Simulation summary

Within r²SCAN+D4, Au_Ag (site 2 of 2) in AgAl5 in P3m1 (1 in 8) is found to have an average DOS within approximately ±0.4 eV of the Fermi level of 0.343 states/eV per atom.
Within r2SCAN, a neutral Au-on-Ru antisite (site 2 of 3) in Ru5AuGa6 in Immm (24-atom cell) is found to have an average DOS within approximately ±0.4 eV of the Fermi level of 0.240 states/eV per atom.
Au2In2BiSb in P-4m2 was studied in PBEsol, where its average DOS within approximately ±0.4 eV of the Fermi level equals 0.387 states/eV per atom.
Pt_Al (next to 6 Al and 8 Ru) in Ru2Al3 in I4/mmm (3.7% Pt) was studied in HSE06, where its average DOS within approximately ±0.4 eV of the Fermi level equals 0.181 states/eV per atom.
Within r2SCAN, Cu_Ni in MgNiSi in P4/nmm (1 in 8) is found to have an average DOS within approximately ±0.4 eV of the Fermi level of 0.464 states/eV per atom.
Hf substituting for Ca in CaScSe2 in P4/mmm (1 in 8) was studied in r²SCAN+SOC, where its average DOS within approximately ±0.4 eV of the Fermi level equals 0.402 states/eV per atom.
Within r²SCAN+SOC, La3IrPd2Sn3 in P-62m is found to have an average DOS within approximately ±0.4 eV of the Fermi level of 0.419 states/eV per atom.
Within r²SCAN+D3(BJ)-ATM, Zr5Ga2C3 in C2/m is found to have an average DOS within approximately ±0.4 eV of the Fermi level of 0.295 states/eV per atom.